PBEsol ΔSCF on r2SCAN+rVV10 geometries run on clean TiN(100) surface, surface Ti atom (bonded to 5 N, and to Cl of the adsorbate; level with the adsorbate-free surface's top heavy atom; one of 4 alike) beside intact adsorbed ZrCl4, adsorption density 0.86 nm⁻² (remark: its lab check passed, but had no case like this) finished: core-level Ti 2p3/2 binding-energy shift (relative to the substrate's own line) = 0.07 eV
PBEsol ΔSCF on r2SCAN+rVV10 geometries run on bare C54-TiSi2(001), surface Ti atom (bonded to 8 Si, and to C of the adsorbate; level with the adsorbate-free surface's top heavy atom) beside reacted SiHMe3 (split into C3H9Si (on Si and Ti) and H (on Si and Ti)), coverage 0.64 per nm² (remark: its lab check passed, but had no case like this; the thin slab distorts; the surface is metastable, as it has a lower form; other products may be lower) finished: core-level Ti 2p3/2 binding-energy shift (relative to the substrate's own line) = 0.55 eV